Computed values

one excess Nb atom in hydrogenated a-SiN at 20 at.% H, net charge +4, Fermi energy at midgap, cell average over ground-state sites by HSE06 on r2SCAN geometries (remark: not checked against measurements; the glass is a bond-switching model; the guest binds to a flaw of the glass in some cells) → solution energy relative to a free niobium atom -0.41 eV